Compound & Case & Functional & Remark & Bond dissociation energy at 0 K [eV] \\
\hline
gas-phase dissociation SnCl2(py) → SnCl2 + pyridine & py: pyridine & PBE0-D3(BJ)//ωB97X-D3(BJ) & not checked against measurements & 1.01 \\
splitting of a free IrBr$_4$ molecule into neutral IrBr$_3$ and Br fragments & - & CCSD(T)//ωB97X-D3(BJ) & not checked against measurements; a ground state's spin is unsure & 1.75 \\